Computed values

R3m InGaZnO$_{4}$ with Zr substituted for 6.25% of the Ga atoms (7.7×10²⁰ cm⁻³) (host crystal with unmixed Ga and Zn layers at its undoped r2SCAN lattice constants, regularly spaced neutral dopants, without spin-orbit effects) was studied in r2SCAN (remark: not checked against measurements), where its rigid-band Fermi level above the CBM of the pristine host at the same electron density equals 1.000 eV and its DOS(E$_{F}$) of the pristine host under equivalent rigid-band electron doping equals 1.5e+21 per eV per cm³.

Within transition-state theory on ωB97M-V//r2SCAN+rVV10, the reaction O-SiMe2(NMe2)* + H → O-SiMe(NMe2)(CH2)* + H2 (hydrogen abstraction by a radical; following O-H* + SiMe2(NMe2)2 → O-SiMe2(NMe2)* + HNMe2; the grafted Si is bonded to one O of the surface) on α-cristobalite SiO2(101) with 4.9 single silanols per nm² (1.63 nm² cell) (remark: not checked against measurements) is found to have a log10 r (r in s⁻¹ per free site), from the gas phase at 1 Torr and 100 °C of -0.4, a log10 r (r in s⁻¹ per free site), from the gas phase at 1 Torr and 200 °C of 0.8, a log10 r (r in s⁻¹ per free site), from the gas phase at 1 Torr and 300 °C of 1.6 and a log10 r (r in s⁻¹ per free site), from the gas phase at 1 Torr and 400 °C of 2.2.

a freestanding (101)-oriented Hf$_{0.5}$Zr$_{0.5}$O$_{2}$ thin film 10 cation layers thick, cut from the ferroelectric orthorhombic Pca2_1 phase (bare faces, alternately stacked Hf and Zr planes, polar direction parallel to c) was studied in r2SCAN+rVV10 (remark: not checked against measurements), where its average metal–oxygen bond distance for O bonded to 2 cations at the negatively poled surface equals 1.99 angstrom, its average partial charge (Bader) of O with cation coordination number 2 at the negative polar surface equals -1.24 e, its average metal–oxygen bond distance for O bonded to 3 cations at the negatively poled surface equals 2.14 angstrom and its average partial charge (Bader) of O with cation coordination number 3 at the negative polar surface equals -1.31 e.

The step edge parallel to [001] between (110) terraces of silver (Fm-3m) (no reconstruction, monolayer-high, from the (650) vicinal surface with 15.8 Å wide terraces) was studied in RPBE on rescaled PBEsol geometries (remark: rough, as it depends on the slab's thickness; such dipoles came out smaller than the few measured ones), where its step-edge dipole p$_{step}$ per unit cell along the step (positive if the work function drops) equals 0.056 D.

Within r2SCAN+rVV10, a surface Si atom (bonded to 4 Ni and Si, and to Cl of the adsorbate; 0.1 Å above the adsorbate-free surface's top heavy atom) beside reacted SiMe2Cl2 (split into C2H6ClSi (on Ni and Si) and Cl (on Si)) on NiSi(010) (clean surface, Pnma indexing, b = shortest axis) (adsorbed at a surface density of 0.89 × 10¹⁴ per cm²) (remark: the thin slab distorts; the surface is metastable, as it has a lower form; other products may be lower) is found to have a shortest Si–Ni bond of 2.26 angstrom, a largest bonded Si–Ni distance of 2.44 angstrom, a d_Si-Si of 2.47 angstrom and a surface–adsorbate Si–Cl bond length of 2.11 angstrom.

Si at the Σ7 (21-30)[0001] symmetric tilt grain boundary in hcp Ru (one solute atom per 0.61 nm²) was studied in RPBE (remark: only its sign in r2SCAN was checked against measurements; the host has moments that may be an artifact), where its change in ideal work of separation per segregant atom, Rice-Wang thermodynamic model, segregant remaining at its as-fractured site (negative if embrittling) equals -0.12 eV.

Within LDA, a bilayer of WSSe (Se-W-S from the bottom) on MoSSe (Se-Mo-S from the bottom) sliding from AbA BaB to AbA CbC stacking (stacking order: bottom → top, anions: uppercase, in-plane lattices: strained to match) (remark: not checked against measurements) is found to have an a-axis lattice constant of 3.186 angstrom, a change in the vacuum-to-vacuum electric potential difference, top minus bottom of 15.2 mV, a switchable 2D polarization (half the absolute change in out-of-plane dipole moment per unit area) of 0.068 pC/m, a barrier to interlayer sliding (initial stacking AbA BaB) of 34.90 meV per unit cell, a sliding barrier per area (initial stacking AbA BaB) of 3.969 meV/Å² and a barrier to interlayer slip out of AbA CbC stacking of 3.01 meV per unit cell.

A $\mathrm{N_{O}}$ center in sapphire (alumina) (q = -1, without phonon-carrier scattering, orientational average) was studied in r2SCAN + T-matrix and Boltzmann transport (remark: this method missed its lab check on dopants that give free carriers; the defect's scattering is probably a little low), where its defect density required to reduce the lattice thermal conductivity by 10% at 300 K equals 3.5e+20 cm⁻³.

Within r2SCAN+rVV10, one Ir atom on free-standing monolayer 1H-MoS2 with one S vacancy in the upper face, at 4% biaxial tension (where it lands from below) (remark: this method missed its lab check) is found to have an out-of-plane position relative to the sheet center plane of -1.62 angstrom.

Within RPBE//rev-vdW-DF2, the H-transfer step from adsorbed CH$_{3}$CH$_{2}$CH$_{2}$C to the Mo(110) surface, CH$_{3}$CH$_{2}$CH$_{2}$C* → CH$_{3}$CH$_{2}$CHC* + H* (remark: not checked against measurements) is found to have a reaction energy with each species adsorbed separately of -0.03 eV.

Within r2SCAN+rVV10, O2 on P's site in free-standing monolayer phosphorene is found to have a charge state with the lowest formation energy at midgap E$_{F}$ of 0.00 e.

formation of the MoO⁻ product ion from gas-phase MoO(NH$_{2}$)⁻ by NH$_{2}$ loss was studied in ωB97M-V//ωB97X-D3(BJ) (remark: not checked against measurements; a ground state's spin is unsure), where its dissociation energy at 0 K equals 3.77 eV.

Gd-doped rocksalt Al$_{0.75}$Sc$_{0.25}$N with 16.7% of the cation sites substituted (cell and ions relaxed to zero stress, single Al$_{28}$Sc$_{12}$Gd$_{8}$N$_{48}$ SQS cell) was studied in PBEsol (remark: not checked against measurements), where its lattice constant a equals 4.363 angstrom.

the gas-phase reaction Al(N(CH3)2)2(CH3) → Al(N(CH3)2)(CH3N)(CH3) + CH3 was studied in r2SCAN-D4//PBE0-D3(BJ) (remark: not checked against measurements), where its ΔH$_{rxn}$ at 298 K equals 322.5 kJ/mol.

the reaction Al(CH3)3* → Al(CH3)2* + CH3* on Al/Ni-terminated NiAl(110) precovered with 3.2 CH2CHCH2 per nm² (cell cross-section 0.94 nm^2) was studied in r2SCAN+rVV10//rev-vdW-DF2 (remark: the same calculation in rev-vdW-DF2 missed its lab check on clean surfaces' barriers; the saddle has no imaginary mode on a rigid slab; it binds differently on the clean surface), where its ΔE$_{TS}$ relative to the clean surface (gas-phase reference for both) equals 0.45 eV.

the gas-phase abstraction Ir(acac)(CO)2 + CH3 → Ir(CH3C(O)CHC(CH2)O)(CO)2 + CH4 (acac: acetylacetonate) was studied in PBE0-D3(BJ)//ωB97X-D3(BJ) (remark: the same calculation in ωB97M-V missed its lab check on transition metals' reaction enthalpies), where its heat of reaction ΔH at 298 K equals -47.6 kJ/mol.